Simulation summary

CaCuSn in Imm2, r2SCAN structure, axes a < c < b
functional: PBEsol
ballistic-limit conductance per cross-sectional area, current crossing the (111) plane: 0.347 ×10¹⁵ S/m²